Simulation summary

formula & case & theory & remark & d$_{TS}$(Al-C), breaking bond [Å] & imaginary frequency of the transition state (magnitude, rigid slab) [cm^-1] & transition-state net Bader charge of the adsorbate [e] & zero-point energy contribution to the forward activation barrier [eV] \\
\hline
AlH(CH$_3$)$_2$* → AlH(CH$_3$)* + CH$_3$* on CH$_3$-precovered (7.5 nm⁻²) Al/Ni-terminated NiAl(110) & 0.94 nm² of surface per periodic cell & rev-vdW-DF2 & the barrier may be far too high, as the path may not begin at the reactant's lowest pose; counts from the reactant's rearranged layer; the top may be too high, as its layer is in a higher form than the reactant's & 2.57 & 131 & 0.02 & -0.05 \\